Calculated properties

reaction AlH3(N(CH3)3)* → AlH2(N(CH3)3)* + H* on Mo(110) precovered with 2.3 (Cp) per nm², periodic surface cell of 1.75 square nanometres | r2SCAN+rVV10//rev-vdW-DF2 (remark: the same calculation in rev-vdW-DF2 missed its lab check on clean surfaces' barriers) | energy of the activated complex relative to the reactant in the gas phase -3.54 eV
reaction Ru(chd)(CO)3* → Ru(cyclo[CH2CHCHCHCHCH])(CO)3* + H* on Ru(10-15) precovered with 5.9 O per nm², 1.69 nm² cell, chd: 1,3-cyclohexadiene | r2SCAN+rVV10//rev-vdW-DF2 (remark: the same calculation in rev-vdW-DF2 missed its lab check on clean surfaces' barriers; the layer rearranges into a higher form than its reference, and a lower one may exist; the search may have missed a lower arrangement of the layer) | energy of the activated complex relative to the reactant in the gas phase -1.69 eV
CH3CH2I* → CH2CH2I* + H* on Cp-precovered Ir(111) (1.9 Cp/nm²), periodic surface cell of 1.61 square nanometres | r2SCAN+rVV10//rev-vdW-DF2 (remark: the same calculation in rev-vdW-DF2 missed its lab check on clean surfaces' barriers; the layer has a lower arrangement that the search missed; any barrier to entering the layer is left out; further bonds break past the saddle) | energy of the activated complex relative to the reactant in the gas phase -0.86 eV
reaction SiH2Cl2* → SiH2Cl* + Cl* on Si-terminated CoSi2(111) precovered with 2.7 Me-amd per nm², 1.49 nm² cell, Me-amd: N,N'-dimethylacetamidinate | optB88-vdW//rev-vdW-DF2 (remark: the same calculation in rev-vdW-DF2 missed its lab check on clean surfaces' barriers; the layer has a lower arrangement that the search missed; the barrier may be too low, as DFT didn't follow the whole path; any barrier to entering the layer is left out) | energy of the activated complex relative to the reactant in the gas phase -0.82 eV
Ru(CO)4(ads) → Ru(CO)3(ads) + CO(ads) on the Al-terminated (100) surface of RuAl at a CH3CH(CH2)CH3 precoverage of 1.9 nm⁻², periodic surface cell of 1.07 square nanometres | optB88-vdW//rev-vdW-DF2 (remark: the same calculation in rev-vdW-DF2 missed its lab check on clean surfaces' barriers; the top lies below the separated reactants or products) | energy of the activated complex relative to the reactant in the gas phase -2.99 eV | transition-state energy relative to that on the clean surface, both referenced to the gas phase 0.08 eV
reaction ScCp3* → Sc(cyclo[CCHCHCHCH])Cp2* + H* on Al/Sc-terminated Al3Sc(111) precovered with 3.4 C2H5 per nm², periodic surface cell of 2.03 square nanometres | rev-vdW-DF2 (remark: this method missed its lab check on clean surfaces' barriers; the surface itself rearranges; the layer rearranges into a higher form than its reference, and a lower one may exist; any barrier to entering the layer is left out) | energy of the activated complex relative to the reactant in the gas phase 0.06 eV
reaction Rh(EtCp)(cod)* → Rh(cyclo[CCH2CH2CHCHCH2CH2CH])(EtCp)* + H* on Rh(211) precovered with 11.2 H per nm², 1.78 nm² cell, cod: 1,5-cyclooctadiene | rev-vdW-DF2 (remark: this method missed its lab check on clean surfaces' barriers; the barrier may be too high, as the path starts above the reactants' lowest state) | energy of the activated complex relative to the reactant in the gas phase -1.60 eV | transition-state energy relative to that on the clean surface, both referenced to the gas phase 1.17 eV
Cl transfer to the surface (TiCl4* → TiCl3* + Cl*) on the Al-terminated Al3Ti(110) slab with a preadsorbed Ti layer of 17.9 atoms nm⁻², periodic surface cell of 1.4 square nanometres | r2SCAN+rVV10//rev-vdW-DF2 (remark: the same calculation in rev-vdW-DF2 missed its lab check on clean surfaces' barriers; the surface itself rearranges) | energy of the activated complex relative to the reactant in the gas phase -7.11 eV | transition-state energy relative to that on the clean surface, both referenced to the gas phase -5.16 eV
the reaction Ti(N(CH3)2)4* → Ti(N(CH3)2)3* + N(CH3)2* on Si-terminated C54-TiSi2(111) precovered with 5.5 I per nm², 1.82 nm² cell | rev-vdW-DF2 (remark: this method missed its lab check on clean surfaces' barriers; the barrier may be too high, as the path starts above the reactants' lowest state; the layer rearranges into a higher form than its reference, and a lower one may exist; any barrier to entering the layer is left out) | energy of the activated complex relative to the reactant in the gas phase -0.33 eV
AlH(CH3)2* → AlH(CH3)* + CH3* on Al/Ir-terminated IrAl(110) with 15.6 Ir/nm² preadsorbed, periodic surface cell of 1.02 square nanometres | RPBE//rev-vdW-DF2 (remark: further bonds break past the saddle) | energy of the activated complex relative to the reactant in the gas phase -1.96 eV
reaction Al(CH3)2Cl* → Al(CH3)2* + Cl* on Al-terminated θ-CuAl2(001) precovered with 8.2 Cl per nm², periodic surface cell of 1.46 square nanometres | RPBE//rev-vdW-DF2 (remark: the surface itself rearranges; the layer rearranges into a higher form than its reference, and a lower one may exist; only an estimate, as no saddle converged) | energy of the activated complex relative to the reactant in the gas phase 2.92 eV
the reaction WCl6* → WCl5* + Cl* on Si-terminated tetragonal WSi2(112) precovered with 18.5 W per nm², 1.24 nm² cell | r2SCAN+rVV10//rev-vdW-DF2 (remark: the same calculation in rev-vdW-DF2 missed its lab check on clean surfaces' barriers; the layer is metastable; only an estimate, as no saddle converged) | energy of the activated complex relative to the reactant in the gas phase -6.48 eV
H transfer to the surface (SiH2Cl2* → SiHCl2* + H*) on the Si-terminated Mo3Si(110) slab with a preadsorbed O layer of 17.0 atoms nm⁻², periodic surface cell of 1.35 square nanometres | rev-vdW-DF2 (remark: this method missed its lab check on clean surfaces' barriers; the layer has a lower arrangement that the search missed; the barrier may be too high, as the path starts above the reactants' lowest state; the surface itself rearranges; counts from the reactant's rearranged layer; the top may be too high, as its layer is in a higher form than the reactant's; the search may have missed a lower arrangement of the layer; may include a further rebuilding of the surface) | energy of the activated complex relative to the reactant in the gas phase 5.81 eV
elementary step SiHCl3* → SiCl3* + H* on NiSi2(111) (Si termination) with CO pre-adsorbed at 7.8 per nm², periodic surface cell of 1.15 square nanometres | RPBE//rev-vdW-DF2 (remark: the layer has a lower arrangement that the search missed; counts from the reactant's rearranged layer; the top may be too high, as its layer is in a higher form than the reactant's; the layer is metastable; only an estimate, as no saddle converged) | energy of the activated complex relative to the reactant in the gas phase 1.24 eV
reaction Co(acac)2* → Co(CH3C(O)CHC(CH2)O)(acac)* + H* on Co/Si-terminated CoSi(100) precovered with 6.4 Cl per nm², 1.56 nm² cell, acac: acetylacetonate | optB88-vdW//rev-vdW-DF2 (remark: the same calculation in rev-vdW-DF2 missed its lab check on clean surfaces' barriers; any barrier to entering the layer is left out) | energy of the activated complex relative to the reactant in the gas phase 0.03 eV
the reaction Ni(iPr-dad)2* → Ni(CH3CH(CH3)NCHCHNC(CH3)CH3)(iPr-dad)* + H* on Ni/Si-terminated NiSi(111) precovered with 3.9 Cl per nm², 1.54 nm² cell, iPr-dad: 1,4-diisopropyl-1,4-diazabutadiene | r2SCAN+rVV10//rev-vdW-DF2 (remark: the same calculation in rev-vdW-DF2 missed its lab check on clean surfaces' barriers; the layer rearranges into a higher form than its reference, and a lower one may exist; the search may have missed a lower arrangement of the layer; any barrier to entering the layer is left out) | energy of the activated complex relative to the reactant in the gas phase -1.22 eV